Simulation summary

| crystal | symmetry | method | remark | energy of formation [eV/atom] | experiment |
|---|---|---|---|---|---|
| Ag$_8$GeS$_6$ | Pna2$_1$ | optB88-vdW | it relaxed far from the starting structure | -0.17 | formation enthalpy = -310 kJ/mol (298 K, EMF) |
| AlCl3 | C2/m | B3LYP | it relaxed far from the starting structure | -1.71 | formation enthalpy = -704.2 kJ/mol (298.15 K) |
| yttrium hexaboride | Pm-3m | LDA | - | -0.41 | - |
| half-Heusler zirconium nickel stannide | F-43m | HSE06, corrected for spin-orbit coupling | - | -0.80 | - |
| Cr$_5$Si$_3$ | I4/mcm | r2SCAN+D3 | - | -0.24 | formation enthalpy = -211.4 kJ/mol (298 K) |
| antifluorite Li2S | Fm-3m | HSE06 | - | -1.45 | formation enthalpy = -106.7 kcal/mol (298 K) |
| LiYbW2O8 | P2/c | r2SCAN+D4 | - | -2.68 | - |
| Li2EuGeS4 | I-42m | BLYP | - | -1.30 | - |
| CsCl-type thallium monochloride | - | r2SCAN0 | - | -1.19 | formation enthalpy = -204 kJ/mol (CsCl type) |
| AgBiP$_2$S$_6$ | P-1 | LAK | - | -0.37 | - |
| spinel mercury thiochromite | - | PBE+D3 | D3 may have made this false | -0.68 | - |
| tetragonal iron hemiboride | - | BEEF-vdW, with its ensemble's spread | - | -0.28 | formation enthalpy = -71.13 kJ/mol, or -0.2457 eV/atom (298 K) |